1. SiH(NMe2)3 adsorbed on bare Cu(100), coverage 0.99 per nm², intact: rev-vdW-DF2 shortest bond from adsorbate H to surface Cu 1.78 Å